- cubic SrO (100) on a cubic PbS (100) substrate: r2SCAN+rVV10 work of separation 0.560 J/m², shortest distance across 2.50 Å, interface dipole -1.41 eV
- trigonal HfS2 (0001) on an orthorhombic Ag3PS4 (010) substrate: r2SCAN+rVV10 work of separation 0.259 J/m², shortest distance across 3.05 Å, interface dipole -0.440 eV
- I41/a BaWO4(001) on I-4 Cu2ZnSnS4(001), fit 2: r2SCAN+rVV10 work of separation 0.727 J/m², shortest distance across 2.06 Å, interface dipole -1.17 eV
- cubic ScNiBi (110) on a tetragonal CuGaSe2 (110) substrate: r2SCAN+rVV10 work of separation 1.23 J/m², shortest distance across 2.24 Å, interface dipole -0.984 eV
- cubic TaC (100) on an oP10-CrB4 (100) substrate: r2SCAN+rVV10 work of separation 3.37 J/m², shortest distance across 1.96 Å, contact potential -0.129 eV
- cubic BaNbO3 (100) on a NaCl-type HgPo (100) substrate: r2SCAN+rVV10 work of separation 1.59 J/m², shortest distance across 3.28 Å, contact potential -2.52 eV
- Sn (100) on TaN (10−10) (tungsten carbide type): r2SCAN+rVV10 work of separation 0.960 J/m², work of adhesion (at most twice the metal's surface energy) 0.963 J/m², contact angle 51.6 degrees, spacing 2.36 Å
- P42/mnm V8N(100) on R-3c LaAlO3(11-20): r2SCAN+rVV10 (remark: this method failed a lab check: work of separation) work of separation 2.59 J/m²
- Pmmn TaNi3(001) on Fm-3m TiN(100): r2SCAN+rVV10 work of separation 2.60 J/m², shortest distance across 1.91 Å, contact potential 2.10 eV
- Fd-3m YPt2(110) on P-6m2 MoP(10-11): r2SCAN+rVV10 work of separation 3.24 J/m², shortest distance across 2.27 Å, contact potential -1.00 eV
- face-centered cubic Ag (100) on a tetragonal SnO (001) substrate: r2SCAN+rVV10 (remark: this method failed a lab check: work of separation) work of separation 0.870 J/m²
- body-centered cubic Na (110) on a cubic ZnSe (110) substrate: r2SCAN+rVV10 (remark: this method failed a lab check: work of separation) work of separation 0.630 J/m²
- half-Heusler YNiSb (110) on a cubic GaAs (110) substrate: r2SCAN+rVV10 work of separation 1.35 J/m², shortest distance across 2.39 Å, interface dipole -0.988 eV
- cubic CsCl (110) on a C-type Lu2O3 (110) substrate: r2SCAN+rVV10 work of separation 0.554 J/m², shortest distance across 2.68 Å, interface dipole -0.830 eV
- bilayer of HfTe3: r2SCAN+rVV10 (remark: this method failed a lab check: work of separation) work of separation 0.381 J/m²
- Imma BaAg2(011) on Fm-3m Cu(110), fit 4: r2SCAN+rVV10 work of separation 1.92 J/m², shortest distance across 2.49 Å, contact potential -2.22 eV
- tetragonal Sn (100) on a cubic AlAs (110) substrate: r2SCAN+rVV10 (remark: this method failed a lab check: work of separation) work of separation 0.792 J/m²
- cubic BN (110) on a cubic PbSe (110) substrate: r2SCAN+rVV10 work of separation 0.471 J/m², shortest distance across 2.40 Å, interface dipole 0.825 eV
- tetragonal Ti4O5 (001) on a rutile-type RuO2 (100) substrate: r2SCAN+rVV10 work of separation 3.92 J/m², shortest distance across 1.70 Å, contact potential -3.73 eV
- chalcopyrite CaGeN2 (110) on a rhombohedral RbTmO2 (0001) substrate, fit 2: r2SCAN+rVV10 work of separation 0.185 J/m², shortest distance across 3.26 Å, interface dipole 0.844 eV
- orthorhombic CuSe2 (010) on a hexagonal HfB2 (10-11) substrate: r2SCAN+rVV10 work of separation 2.27 J/m², shortest distance across 2.02 Å, contact potential 0.877 eV
- P42/nmc ZrO2(101) on Pmn21 AgCu2PS4(010): r2SCAN+rVV10 work of separation 0.622 J/m², shortest distance across 2.03 Å, interface dipole -0.257 eV
- rhombohedral Sr2NI (10-14) on a cubic InP (110) substrate: r2SCAN+rVV10 work of separation 0.686 J/m², shortest distance across 2.28 Å, interface dipole -1.63 eV
- cubic CoAl (110) on a CsCl-type VTc (110) substrate: r2SCAN+rVV10 work of separation 4.68 J/m², shortest distance across 2.31 Å, contact potential 0.174 eV
- face-centered cubic Rh (100) on a stannite-type Cu2CdGeTe4 (001) substrate: r2SCAN+rVV10 (remark: this method failed a lab check: work of separation) work of separation 2.85 J/m²
- tetragonal HfSiS (001) on a rhombohedral KErS2 (10-14) substrate: r2SCAN+rVV10 (remark: this method failed a lab check: work of separation) work of separation 0.391 J/m²
- trigonal PtSe2 (0001) on a monoclinic Nb2O5 (001) substrate: r2SCAN+rVV10 (remark: this method failed a lab check: work of separation) work of separation 0.259 J/m²
- bct In (101) on an orthorhombic KCuO2 (010) substrate: r2SCAN+rVV10 (remark: this method failed a lab check: work of separation) work of separation 0.457 J/m²
- tetragonal CdGeAs2 (110) on a cubic CaO (100) substrate: r2SCAN+rVV10 work of separation 0.464 J/m², shortest distance across 1.91 Å, interface dipole 1.62 eV
- hexagonal LaSeF (10-14) on a tetragonal Cu2CdSiTe4 (001) substrate: r2SCAN+rVV10 work of separation 0.491 J/m², shortest distance across 2.31 Å, interface dipole -0.243 eV
- Pnma CaTiO3(100) on F-43m GaSb(110): r2SCAN+rVV10 work of separation 0.407 J/m², shortest distance across 1.94 Å, interface dipole -0.863 eV
- Fm-3m Al(100) on F-43m BeTe(100), fit 2: r2SCAN+rVV10 (remark: this method failed a lab check: work of separation) work of separation 0.990 J/m²